Calculated properties

MACE-MPA-0 (machine-learned potential) run on PbMgSn2S4 (space group Cmmm, orthorhombic) (remark: without LO-TO splitting) finished: top zone-centre optical mode = 260 cm^-1